DFT results

CuLiK4AsSb (Cm, no. 8) was studied in HSE06 hybrid DFT, where its E_f equals -0.49 eV per atom.

Within PET-MAD-S 1.6 (machine-learned potential), ZrCaN2 (I-42d, no. 122) is found to have an E_f of -1.57 eV per atom.

C7H7NO2S4 (P2_1/c, no. 14) was studied in r2SCAN+D3(BJ), where its E_f equals -0.22 eV per atom.

Hg2Cd4S2Te3Se (Cm) was studied in DFT-LDA (remark: doubtful: it includes the strain energy of another functional's geometry), where its E_f equals -0.34 eV per atom.

Bi2MnSr3O9 (P-3m1, no. 164) was studied in DFT-LDA (remark: doubtful: it includes the strain energy of another functional's geometry), where its E_f equals -2.29 eV per atom.

Within PET-OMat-S (machine-learned potential), PdNi12Ag3 (P4/mmm) is found to have an E_f of 0.18 eV per atom.

Within DFT (PBEsol), CaSbAsO6 (P312, no. 149) is found to have an E_f of -1.94 eV per atom.

Pt7Fe2 (Fmmm, no. 69) was studied in DFT (PBEsol), where its E_f equals -0.17 eV per atom.

AlRhRu2 (P4/mmm, no. 123) was studied in r2SCAN meta-GGA, where its E_f equals -0.13 eV per atom.

Within MACE-MPA-0 (machine-learned potential), Pd2Au3In2 (C2/m) is found to have an E_f of -0.30 eV per atom.

Within DFT (PBEsol), TiFe2CoNi (P4mm) is found to have an E_f of -0.03 eV per atom.

Within rev-vdW-DF2, GeSSe (P6_3mc, no. 186) is found to have an E_f of -0.21 eV per atom.

NiBaS3 (P6_3/mmc, no. 194) was studied in DFT-LDA (remark: doubtful: it includes the strain energy of another functional's geometry), where its E_f equals -1.07 eV per atom.

Fe9Al2Ge (P-3m1) was studied in PET-OMat-S (machine-learned potential), where its E_f equals -0.17 eV per atom.

Within DFT (PBEsol), Ga3Co4Ta (I4/mmm, no. 139) is found to have an E_f of -0.37 eV per atom.

Ti4Si3Ge (P2/m, no. 10) was studied in PET-OMAD-S (machine-learned potential), where its E_f equals -0.60 eV per atom.

AuNi4Hf (F-43m, no. 216) was studied in HSE06 hybrid DFT, where its E_f equals -0.35 eV per atom.

Zn3Ga3Si2TaO14 (P321, no. 150) was studied in r2SCAN+rVV10 (remark: doubtful: it includes the strain energy of another functional's geometry), where its E_f equals -2.33 eV per atom.

Within DFT (PBEsol), Pb2LaNbO6 (C2/m) is found to have an E_f of -2.33 eV per atom.

Within vdW-DF3-opt2, Rb2Na2AuBr2Cl (P2/m) is found to have an E_f of -1.43 eV per atom.

YAgGa (C2/m) was studied in r2SCAN+rVV10, where its E_f equals -0.56 eV per atom.

Zn4CsSb2As (P4/mmm, no. 123) was studied in HSE06 hybrid DFT (remark: doubtful: it includes the strain energy of another functional's geometry), where its E_f equals -0.28 eV per atom.

HfSi3S8 (C2/m, no. 12) was studied in TPSS (remark: doubtful: it includes the strain energy of another functional's geometry), where its E_f equals -0.58 eV per atom.

Within HSE06 hybrid DFT, Lu2SnTe (I-42d) (remark: doubtful: it includes the strain energy of another functional's geometry) is found to have an E_f of -0.57 eV per atom.